When Ta₃O₇F (Cmmm) is calculated with a learned potential, harmonic, on a structure that the potential relaxed and DFT didn't, the wavenumber of the lowest-lying q = 0 optical phonon computed with an ML potential (negative for an unstable mode) is -130 1/cm, the ML-potential frequency of the top Gamma-point phonon excluding the LO shift is 909 1/cm, the lowest phonon frequency at cell-doubling wavevectors from a machine-learning potential (negative if imaginary) is -89 1/cm, the imaginary soft-mode frequency from an ML potential (most negative value, 0 if none) is -130 1/cm and the MLIP maximum phonon frequency is 1068 1/cm.

When RaGe₂Br₆ (P4/mmm) is calculated with PET-MAD, harmonic (on a structure that the potential relaxed and DFT didn't), the wavenumber of the lowest-lying q = 0 optical phonon computed with an ML potential (negative for an unstable mode) is -43 1/cm, the ML-potential frequency of the top Gamma-point phonon excluding the LO shift is 173 1/cm, the lowest phonon frequency at cell-doubling wavevectors from a machine-learning potential (negative if imaginary) is -61 1/cm, the imaginary soft-mode frequency from an ML potential (most negative value, 0 if none) is -61 1/cm and the MLIP maximum phonon frequency is 208 1/cm.

We ran a learned potential, harmonic, on a structure that the potential relaxed and DFT didn't on Nb2Sn (Pnma) (element: Sn) and found that its wavenumber of the lowest-lying q = 0 optical phonon computed with an ML potential (negative for an unstable mode) is 91 1/cm, its ML-potential frequency of the top Gamma-point phonon excluding the LO shift is 234 1/cm, its lowest phonon frequency at cell-doubling wavevectors from a machine-learning potential (negative if imaginary) is 50 1/cm, its imaginary soft-mode frequency from an ML potential (most negative value, 0 if none) is 0 1/cm, its MLIP maximum phonon frequency is 244 1/cm and its mean phonon frequency ⟨ω⟩ (MLIP) is 167 1/cm.

We ran PET-MAD, harmonic, on a structure that the potential relaxed and DFT didn't on CuHgSCl (P2/m) and found that its wavenumber of the lowest-lying q = 0 optical phonon computed with an ML potential (negative for an unstable mode) is 25 1/cm, its ML-potential frequency of the top Gamma-point phonon excluding the LO shift is 343 1/cm, its lowest phonon frequency at cell-doubling wavevectors from a machine-learning potential (negative if imaginary) is 16 1/cm, its imaginary soft-mode frequency from an ML potential (most negative value, 0 if none) is 0 1/cm, its MLIP maximum phonon frequency is 346 1/cm and its mean phonon frequency ⟨ω⟩ (MLIP) is 147 1/cm.

When Sr₂ZnAlGe₂ (P6̄m2) is calculated with PET-OMAD, harmonic (on a structure that the potential relaxed and DFT didn't), the wavenumber of the lowest-lying q = 0 optical phonon computed with an ML potential (negative for an unstable mode) is 66 1/cm, the ML-potential frequency of the top Gamma-point phonon excluding the LO shift is 354 1/cm, the lowest phonon frequency at cell-doubling wavevectors from a machine-learning potential (negative if imaginary) is 44 1/cm, the imaginary soft-mode frequency from an ML potential (most negative value, 0 if none) is 0 1/cm, the MLIP maximum phonon frequency is 354 1/cm and the mean phonon frequency ⟨ω⟩ (MLIP) is 151 1/cm.

When LiNbO₂F₂ (I4̄m2) is calculated with a learned potential, harmonic, on a structure that the potential relaxed and DFT didn't, the wavenumber of the lowest-lying q = 0 optical phonon computed with an ML potential (negative for an unstable mode) is -188 1/cm, the ML-potential frequency of the top Gamma-point phonon excluding the LO shift is 519 1/cm, the lowest phonon frequency at cell-doubling wavevectors from a machine-learning potential (negative if imaginary) is -179 1/cm, the imaginary soft-mode frequency from an ML potential (most negative value, 0 if none) is -188 1/cm and the MLIP maximum phonon frequency is 979 1/cm.

We ran a learned potential, harmonic, on a structure that the potential relaxed and DFT didn't on ZrH₃ (Pm3̄n) (at: M) and found that its wavenumber of the lowest-lying q = 0 optical phonon computed with an ML potential (negative for an unstable mode) is 210 1/cm, its ML-potential frequency of the top Gamma-point phonon excluding the LO shift is 1383 1/cm, its lowest phonon frequency at cell-doubling wavevectors from a machine-learning potential (negative if imaginary) is -31 1/cm, its imaginary soft-mode frequency from an ML potential (most negative value, 0 if none) is -31 1/cm, its MLIP maximum phonon frequency is 1383 1/cm and its lowest phonon frequency at the M point from a machine-learning potential (negative if imaginary) is -31 1/cm.

When BaPt₃Sb (I4mm) (element: Sb) is calculated with a learned potential, harmonic, on a structure that the potential relaxed and DFT didn't, the wavenumber of the lowest-lying q = 0 optical phonon computed with an ML potential (negative for an unstable mode) is 42 1/cm, the ML-potential frequency of the top Gamma-point phonon excluding the LO shift is 217 1/cm, the lowest phonon frequency at cell-doubling wavevectors from a machine-learning potential (negative if imaginary) is -23 1/cm, the imaginary soft-mode frequency from an ML potential (most negative value, 0 if none) is -23 1/cm and the MLIP maximum phonon frequency is 222 1/cm.

We ran PET-MAD, harmonic, on a structure that the potential relaxed and DFT didn't on BiTi₂NCl₂ (P3̄m1) and found that its wavenumber of the lowest-lying q = 0 optical phonon computed with an ML potential (negative for an unstable mode) is 13 1/cm, its ML-potential frequency of the top Gamma-point phonon excluding the LO shift is 520 1/cm, its lowest phonon frequency at cell-doubling wavevectors from a machine-learning potential (negative if imaginary) is -54 1/cm, its imaginary soft-mode frequency from an ML potential (most negative value, 0 if none) is -54 1/cm and its MLIP maximum phonon frequency is 526 1/cm.

We ran a learned potential, harmonic, on a structure that the potential relaxed and DFT didn't on K₂MoTeO₆ (Cmc2₁) and found that its wavenumber of the lowest-lying q = 0 optical phonon computed with an ML potential (negative for an unstable mode) is -100 1/cm, its ML-potential frequency of the top Gamma-point phonon excluding the LO shift is 902 1/cm, its lowest phonon frequency at cell-doubling wavevectors from a machine-learning potential (negative if imaginary) is -101 1/cm, its imaginary soft-mode frequency from an ML potential (most negative value, 0 if none) is -101 1/cm and its MLIP maximum phonon frequency is 905 1/cm.

When Sb2SiO5 (C2/c) is calculated with a learned potential, harmonic, on a structure that the potential relaxed and DFT didn't, the wavenumber of the lowest-lying q = 0 optical phonon computed with an ML potential (negative for an unstable mode) is 27 1/cm, the ML-potential frequency of the top Gamma-point phonon excluding the LO shift is 1085 1/cm, the lowest phonon frequency at cell-doubling wavevectors from a machine-learning potential (negative if imaginary) is 20 1/cm and the MLIP maximum phonon frequency is 1116 1/cm.

We ran a learned potential, harmonic, on a structure that the potential relaxed and DFT didn't on RbVCl₆ (R3̄) (element: Rb) and found that its wavenumber of the lowest-lying q = 0 optical phonon computed with an ML potential (negative for an unstable mode) is 53 1/cm, its ML-potential frequency of the top Gamma-point phonon excluding the LO shift is 349 1/cm, its lowest phonon frequency at cell-doubling wavevectors from a machine-learning potential (negative if imaginary) is 34 1/cm, its imaginary soft-mode frequency from an ML potential (most negative value, 0 if none) is 0 1/cm, its MLIP maximum phonon frequency is 396 1/cm and its mean phonon frequency ⟨ω⟩ (MLIP) is 162 1/cm.